D019 MgCd3: calculated and measured properties

Bulk modulus
- calculated, DFT (r2SCAN): 54 GPa
- calculated, r2SCAN+rVV10: 58 GPa
- expt.: 40.1 GPa (Voigt average from measured stiffnesses)

Superconducting temperature
- calculated, isotropic Eliashberg theory in PBEsol: 0 K
- calculated, anisotropic Eliashberg theory in PBEsol: 0 K
- calculated, isotropic Eliashberg theory in r2SCAN: 0 K
- expt.: 0.185 K (DO_19)

C12
- calculated, DFT (r2SCAN): 42.3 GPa
- expt.: 37.2 GPa

Band gap
- calculated, r2SCAN+SOC: 0.00 eV
- calculated, PBE+D3(BJ): 0.00 eV
- calculated, MS2: 0.00 eV
- calculated, DFT (LDA): 0.00 eV
- calculated, r2SCAN+rVV10: 0.00 eV
- calculated, DFT (r2SCAN): 0.00 eV
- calculated, DFT (PBEsol): 0.00 eV
- calculated, DFT (PBE): 0.00 eV
- expt.: 0 eV (DO_19, a metal, no gap)

C13
- calculated, DFT (r2SCAN): 47.2 GPa
- expt.: 29.7 GPa

Electron-phonon coupling
- calculated, linear response in PBEsol: 0.36
- calculated, linear response in r2SCAN: 0.36
- expt.: 0.33 (ordered hcp, approximate, from point-contact EPI function, point-contact spectroscopy)